Si_2O≡Si dangling bond near the Si(001)/HfO₂ interface, 0.4 Å into the Si from interface 1, the upper (001) face of Si against HfO2, total charge 0, reaction: Si-F + H2O → Si-OH + HF | r2SCAN+rVV10 (remark: one path at one site in one model; an end point may not be fully relaxed; not checked against measurements) | relative energy of the initial configuration (zero: neutral passivated defect alone + gaseous H₂O) -0.28 eV | energy of the reaction end point, taking the isolated charge-neutral passivated site plus H₂O(g) as zero 0.35 eV
V_O near the a-Hf₀.₅Zr₀.₅O₂/a-SiO₂ interface, 1.9 Å into the amorphous SiO2 from interface 1, total charge 0, reaction: Si-Si + H2 → Si-H + H-Si | r2SCAN+rVV10 + transition-state theory with a kT/h prefactor (remark: one path at one site in one model; may include a change elsewhere in the stack; not checked against measurements) | log10 of the ZPE-corrected forward rate constant in s⁻¹ at 125 °C -21.7 | log10 of the ZPE-corrected forward rate constant in s⁻¹ at 400 °C -7.3 | log10(k_rev/s⁻¹) with zero-point energy correction at 125 °C -11.4 | log10(k_rev/s⁻¹) with zero-point energy correction at 400 °C -1.3
AlI₃ on the Al/Cu-terminated (101) facet of the θ phase of CuAl₂ | RPBE//rev-vdW-DF2 (remark: the same calculation in rev-vdW-DF2 missed its lab check) | surface binding energy of the adsorbate, Eb (negative if bound) -0.91 eV | ΔEf (vs. Al(s), HI(g), H₂(g)) -3.59 eV
V_O near the orthorhombic HfO₂(100)/amorphous Al₂O₃ interface, 1.9 Å into the amorphous Al2O3 from interface 2, at a site bonded to 3 Al, Fermi level at the VBM of orthorhombic HfO2, against O2 molecules | r2SCAN (remark: one site in one model; a lower structure may be missing; not checked against measurements) | E_form(q = +2) 0.73 eV